Simulation summary

| crystal | symmetry | system | method | remark | result |
|---|---|---|---|---|---|
| In2O3 (Ia-3) with As on 3.12% of the In sites (9.5×10²⁰ cm⁻³) | - | periodic array of neutral dopants, site beside 6 O, at the undoped r2SCAN lattice, site symmetry 1, no spin-orbit coupling | LAK on r2SCAN geometries | not checked against measurements; another form is close in energy, and other methods may prefer it | shift of the lowest VBM sublevel (doped − undoped) -0.289 eV; SW of the lowest VBM sublevel 10 %; change in energy with doping of the next-to-lowest level arising from valence band edge splitting -0.114 eV; spectral weight w of the second-lowest-lying state split from the VB edge 21 %; ΔEVB of the third-lowest split valence band edge level on doping -0.029 eV; SW of the third-lowest valence-band-edge sublevel 8 % |
| amorphous Ga-Zn oxide (Ga:Zn = 1:2) | - | O atom (neighbours Ga at 1.84 Å (which has 4 O), Zn at 2.05 Å (4 O), Zn at 2.05 Å (4 O), Zn at 2.09 Å (4 O)), defect-free, quenched sample 5, 1 eV broadening, energy scale calibrated to ZnO's measured peak | r2SCAN with a full core hole | not checked against measurements; a learned potential made the glass | maximum cross section σ_max of the sole O K-edge absorption peak 1.30 Mb |
| sinoite (Si₂N₂O) | - | Al on the Si site neighboring a vacancy on the O sublattice (AlSi–VO), charge state -1, C1 symmetry | HSE06 at r2SCAN's lattice | - | mean Al–N distance (defect Al to 3 N neighbours) 1.862 Å |
| (0001) LaF₃ surface | - | ligand transfer F* + B(CH3)3 → CH3* + BF(CH3)2, which hands CH3 to a top La atom (originally bonded to 9 F), surface unit cell of 1.33 nm² | r2SCAN+rVV10 | this method missed its lab check on barriers; a higher saddle may lie on the way; a lower path may exist; the barrier may be largely the molecule's release from another site; the saddle covers only a later part of the step; the saddle covers only part of the step | reverse activation energy from the adsorbed products 0.39 eV |
| h-BN | P63/mmc | C on B's site next to Si on B's site, at the measured lattice, charge 0, atom: Si with 3 N at 1.75 to 1.82 Å, part of the defect | PBEsol ΔSCF on r2SCAN geometries | such values missed their lab check; the frozen core may make Si's shifts 10 to 20% too large; less sure, as charge may have moved towards the hole | Si 2p BE shift referenced to the silicon-on-boron defect with charge +1 -3.11 eV |
| amorphous multicomponent oxide with In, Ga and Zn cations in a mole ratio of 1:3:2 | - | Ga atom (bonded to 4 O; 3.57 Å from the defect) at interstitial H (charge +1; as a hydroxyl; nearest metals Ga at 2.4 Å, Zn at 2.6 Å, In at 3.0 Å, Ga at 3.1 Å and Zn at 3.3 Å) | DFT (r2SCAN) | such values missed their lab check; a learned potential made the glass | ⁷¹Ga C_Q -20.7 MHz; ηQ 0.54 |
| Si(100)-(2×1), with one OH and one H on each dimer, and every OH on the same side of the row | - | loss peak (mostly the Si-H stretch of SiH bonded to three Si) in the infrared difference spectrum (after less before, reacting groups only, field normal to the surface, 20 cm-1 line width) of the step O-H* + O-MoO2Cl* → (O)2MoO2* + HCl (earlier: MoO2Cl2 binds at O-H and loses Cl as HCl), 1.2 nm² cell | r2SCAN+rVV10 | the product may have lower forms | ν̃_harm 2158 cm⁻¹ |
| wurtzite AlN | P6₃mc, hexagonal | Be on the Al site neighboring a vacancy on the Al sublattice (BeAl–VAl), charge -1, spin 3/2, about Cs symmetry, nucleus: Al with 4 N at 1.87 to 1.89 Å, 5.02 Å from the atom with the most spin | r2SCAN on HSE06 geometries | a state with opposed spins is lower; the ground state is unsure; the sign means little, as η is near 1 | ²⁷Al quadrupolar coupling constant -2.81 MHz |
| substitutional N on the O site near the interface of SiO₂ on the polar faces of GaN | - | a-SiO₂/GaN(0001̄) N-face, interface 2, 2.6 Å into the a-SiO₂, site bonded to 2 Si | DFT (r2SCAN) | one site in one model; includes a wider rearrangement of the stack; not converged with the cell's size; the same calculation in HSE06 missed its lab check | effective Hubbard correlation energy U of the defect at charge +1 0.46 eV |
| thermal ALD of Mo2N on Mo/N-terminated β-Mo2N(001) from Mo(C6H6)2, then (CH3)2NNH2 | - | doses: 10 Pa for 2 s then 100 Pa for 10 s, with 5 s purges | a mean-field microkinetic model on rev-vdW-DF2 (worse than guessing on published processes) | this model missed its lab check; the model lacks some of a nitride's states, so a lack of growth may be false; the model has no sink for the precursor's carbon, so any that stays limits growth; saturation is unsure, as dense layers rebuild the surface; no growth of Mo2N, with solid C favoured; that may be false, as this functional puts deposition too far uphill | net Mo GPC at 100 °C 0.00 atoms/nm²; net N GPC at 100 °C 0.00 atoms/nm²; net Mo GPC at 200 °C 0.00 atoms/nm²; net N GPC at 200 °C 0.00 atoms/nm²; net Mo GPC at 300 °C 0.00 atoms/nm²; net N GPC at 300 °C 0.015 atoms/nm² |
| m-HfO₂ | - | Lu on the Hf site neighboring Y on the Hf site (LuHf–YHf), global-minimum configuration found for each charge state | DFT (r2SCAN) | not checked against measurements | lowest eigenvalue of the elastic dipole tensor in charge state 0 (positive for lattice expansion) 7.7 eV; intermediate eigenvalue of the elastic dipole tensor in charge state 0 (positive for lattice expansion) 17.8 eV; highest principal component of the elastic dipole tensor, P_max (charge state 0, positive for expansion of the host) 23.6 eV |
| H₃PO₄-induced splitting of Sc(OH)₂(H₂O)-NHSc(OH)₂(H₂O) (ScN model cluster) at its Sc–N bond under aqueous conditions | - | with 3 extra explicit water molecules and 1 M etchant, route where the new group first attaches to the metal | PBE0-D3(BJ)/SMD//B3LYP-D4 | this method missed its lab check; the metal has fewer neighbors than in many solids, so may react far more easily than its film; the metal may hold too few waters; ωB97M-V's barriers on metals are below measured ones; forms with a further bridge, which can be much lower, were left out | Δ‡G at 25 °C (greatest increase from the reactants or any preceding local minimum, counting those off the path) 63.3 kJ mol⁻¹; log10 of the reaction rate per bond in 1/s from the Eyring equation at 25 °C with 1 M etchant 1.7 |
| the reaction Rh(cod)(Cp)* → Rh(Cp)* + cod* on Rh(111) precovered with 10.2 H per nm² | - | 1.57 nm² cell, cod: 1,5-cyclooctadiene | harmonic transition-state theory on optB88-vdW//rev-vdW-DF2 | the same calculation in rev-vdW-DF2 missed its lab check on clean surfaces' barriers; DFT didn't follow the whole path; may be too fast, as any rise to the separated fragments isn't counted | log10(kf/s⁻¹) at 200 °C -1.0; log10(kf/s⁻¹) at 300 °C 1.6; log10(kf/s⁻¹) at 400 °C 3.4 |
| β-Si₃N₄(0001) (NH₂: 6.0 nm⁻², NH: 6.0 nm⁻²) | - | band of the N-H stretch of weakly hydrogen-bonded NH bonded to two Si (the lower in wavenumber of 2 such; one mode per cell) at the reacting site before the step N-HfCl3* + NH3 → N-HfCl2(NH2)* + HCl (earlier: HfCl4 binds at N-H and loses Cl as HCl), 1.5 nm² supercell | r2SCAN+rVV10 | such values missed their lab check in r2SCAN+rVV10 | ν̃_harm 3366 cm⁻¹; harmonic freq. (deuterated, H → D) 2459 cm⁻¹ |
| SiH₃CH₃ on PtSi(011) (axes b < a < c), Si termination, precovered with 15.8 Si per nm² | - | 1.58 nm² surface supercell | r2SCAN+rVV10//rev-vdW-DF2 | the same calculation in rev-vdW-DF2 missed its lab check on clean surfaces; the search may have missed a lower arrangement of the layer | surface binding energy of the adsorbate, Eb (negative if bound) -0.34 eV; change in E_ads with respect to the pristine surface (positive = less strongly bound) -0.01 eV |
| zinc-blende InP | - | Nb on the In site (NbIn), total magnetic moment 0 μB for q = +2 and 1 μB for q = +1 | DD-r2SCAN | from an extrapolated curve; such barriers missed their lab check, and real ones can be far lower | classical e⁻ capture barrier (CCD curve crossing, q_initial = +2) 1.62 eV |
| wurtzite GaN | - | K on the Ga site (KGa), q = +1, S = 3/2, approximate Cs symmetry | hybrid DFT (HSE06) | a state with opposed spins is lower; the ground state is unsure | integrated spin density summed over all Ga sites -0.06 electrons; integrated spin density summed over all K sites 0.11 electrons; integrated spin density summed over all N sites 2.94 electrons |
| beta-Ga₂O₃ | - | Ca on the Ga site neighboring a vacancy on the Ga sublattice (CaGa–VGa), on Ga bonded to 4 O at 1.84 Å on average and Ga bonded to 6 O at 2.00 Å on average, magnetization 1 μB per cell at charge -1 and 0 μB per cell at charge -2 | HISS | one charge is never the lowest (negative U) | mass-weighted lattice relaxation ΔQ between the -1 and -2 charge states 3.62 amu^½ Å; largest atomic displacement between the -1 and -2 charge states 0.40 Å |
| epitaxial Al₀.₂₅Ga₀.₇₅N constrained to the in-plane lattice of its GaN(0001) substrate | - | N atom (bonded to 4 Ga at 1.91 to 1.99 Å; 2.3 Å from the defect's centre; 1.6 Å into the GaN from the interface at the Ga face (0001) of GaN) at interstitial H (charge -1; 2.9 Å into the GaN from the interface at the Ga face (0001) of GaN) in a stack | r2SCAN ΔSCF on HSE06 geometries | atoms' shifts narrowly missed their lab check; one small model of the interface; the alloy is an ordered stand-in | N 1s BE shift vs. the same atom without the defect -0.57 eV |
| Sc-terminated ScSi(010) with subsurface interstitial P | - | axis convention c < a < b, Γ_P = 1.7 nm⁻², preferred site between 2.15 and 4.3 Å deep | rev-vdW-DF2 | - | maximum relaxation distance of any host atom 0.28 Å; energy penalty for host lattice deformation 0.93 eV |
| α-Al₂O₃ | R3̄c, rhombohedral | Re on the Al site (ReAl), charge +1, spin 3/2, about C3 symmetry, nucleus: Al with 6 O at 1.85 to 1.97 Å, 3.3 Å from the atom with the most spin, mean of 3 alike | PBEsol on HSE06 geometries | the isotropic part lacks core polarization | a_iso(²⁷Al) 7.00 MHz; b(²⁷Al) = (A∥ − A_iso)/2 0.83 MHz |
| Al(C₂H₅)Br* → AlBr* + C₂H₅* step on Al-terminated D0₂₃ ZrAl₃(110) | - | - | harmonic transition-state theory on RPBE//rev-vdW-DF2 | - | log10(kf/s⁻¹) at 200 °C 7.3; log10(kf/s⁻¹) at 300 °C 8.2; log10(kf/s⁻¹) at 400 °C 8.8; 300 °C reverse rate constant per site at unit coverages, log10(k/s⁻¹) 10.7 |
| reaction HI* → H* + I* on Ru(0001) precovered with 0.6 cymene per nm² | - | 1.59 nm² cell, cymene: p-cymene | r2SCAN+rVV10//rev-vdW-DF2 | the same calculation in rev-vdW-DF2 missed its lab check on clean surfaces' barriers; the path may rise further; any barrier to entering the layer is left out; only an estimate, as no saddle converged | energy of the activated complex relative to the reactant in the gas phase -0.68 eV |
| V_O + N near the interface of a-HfO₂ on a-SiO₂ (model 2) | - | depth in a-HfO₂ = 1.0 Å, relative to interface 1 | HISS | one site in one model; the same calculation in HSE06 missed its lab check | (+2/0) charge transition level above the VBM of amorphous HfO₂ 2.43 eV; (0/-1) charge transition level above the VBM of amorphous HfO₂ 2.71 eV |